First-principles data

A Zn atom (bonded to 4 O; 2.59 Å from the defect) at interstitial H (charge -1; as a hydroxyl; nearest metals Zn at 2.6 Å, In at 2.6 Å, In at 2.7 Å, Ga at 3.0 Å and In at 3.4 Å) in a-InGaZnO4 model prepared by cooling at 270 K/ps was studied in r2SCAN meta-GGA (remark: not checked against measurements; a learned potential made the glass; metals trap two of the electrons, and in HSE06 such forms are almost never as stable as charge +1; without the cell's charged background, about 0.2 eV higher per unit of positive charge; with the core hole its sign may differ), where its initial-state Zn 1s binding-energy shift (relative to its element's mean in the defect-free film) equals -0.44 eV and its initial-state Zn 1s binding-energy shift (relative to the same atom without the defect) equals 0.30 eV.